ferroelectric orthorhombic HfO2, N_O-F_O associate, charge -1, spin 1/2, on the O site with 3 Hf at a mean 2.10 Å and the O site with 4 Hf at a mean 2.18 Å, about C1 symmetry, nucleus: O with 4 Hf at 2.11 to 2.21 Å, 2.14 Å from the atom with the most spin by r²SCAN on HSE06 geometries (remark: this charge is never the stable one; the electron may be partly the host's own) -> quadrupole coupling eQVzz/h of ¹⁷O 0.88 MHz, net spin on the atom (in its Voronoi cell) 0.093 electrons
α-Al2O3 (R-3c), Y_Al-Hf_Al associate, charge 0, spin 1/2, about C3 symmetry, nucleus: O with 3 Al at 1.84 to 1.98 Å and 1 Hf at 2.04 Å, 2.04 Å from the atom with the most spin, mean of 3 alike by HSE06 (remark: the sign means little, as η is near 1) -> quadrupole coupling eQVzz/h of ¹⁷O 2.52 MHz, field-gradient asymmetry η 0.90